{"compound": "orthorhombic Si2ON2", "space_group": "Aea2", "method": "r2SCAN", "shear modulus [GPa]": 106, "modulus of elasticity in tension [GPa]": 266, "observed": "Si2ON2 (Cmc21): shear modulus 100 GPa (ceramic, extrapolated to zero porosity, MgO additive, ultrasonic phase comparison), Young's modulus 220 GPa (ceramic, hot-pressed)"}
{"compound": "α-CoNaO2", "method": "r²SCAN+U", "shear modulus [GPa]": 107, "modulus of elasticity in tension [GPa]": 262}
{"compound": "monoclinic Lu4Ca3O9", "space_group": "C2/m", "method": "r2SCAN", "heat of formation [eV/atom]": -3.58}
{"compound": "rhombohedral Ga11Zn12Cu28", "space_group": "R3m", "method": "r2SCAN", "heat of formation [eV/atom]": -0.09}
{"compound": "CuZr2(AsO4)3", "space_group": "R-3c", "method": "r2SCAN", "B0 [GPa]": 93}
{"compound": "rutile HfO2", "method": "r²SCAN+U", "computed smallest direct gap [eV]": 4.53, "observed": "HfO2 (phase not stated): smallest direct gap 5.9 eV"}
{"compound": "tetragonal Ag2Zr5H8(001) slab", "space_group": "I4/mmm", "method": "PBEsol", "γ_surf [J/m^2]": 1.67}
{"compound": "monoclinic HfCaSiO5", "space_group": "C2/c", "method": "r2SCAN", "density [g/cm3]": 5.36, "energy above the convex hull of competing phases [meV per atom]": 8, "atomisation energy per atom [eV/atom]": 6.88}
{"compound": "triclinic InIrSi3P4(010) slab", "space_group": "P1", "method": "r2SCAN", "remark": "may be polar", "γ_surf [J/m^2]": 1.16}
{"compound": "triclinic TcRu11O47Br", "space_group": "P1", "system": "gap: HSE06, wavelength: 589, thickness: 500", "method": "r²SCAN with independent particles and HSE06's gap, at 589 nm", "n at 589 nm (for ħω < direct Eg)": 2.47, "Δn at 589 nm (for hν < direct Eg)": 0.025}
{"compound": "cubic V2SnO7", "space_group": "Pa-3", "method": "r2SCAN", "cell volume per atom [Å³ per atom]": 16.9}
{"compound": "rhombohedral Hf3YCaN5", "space_group": "R3m", "method": "r2SCAN", "B0 [GPa]": 210}
{"compound": "orthorhombic ThAl2CaO6", "space_group": "Pmc21", "method": "TASK", "computed difference between the minimum direct gap and the fundamental gap with the TASK functional [eV]": 0.02}
{"compound": "monoclinic Nd3Si6N11", "space_group": "P21/c", "method": "r2SCAN", "heat of formation [eV/atom]": -1.46}
{"compound": "monoclinic AsPSe3", "space_group": "P21/c", "method": "an optimally tuned hybrid (PBE-based)", "tuned short-range Fock exchange fraction α [%]": 27.5, "spread of the Wannier function used for tuning [Å²]": 2.64}
{"compound": "Zn2Al", "space_group": "I4/mmm", "method": "r2SCAN", "cell volume per atom [Å³ per atom]": 14.9}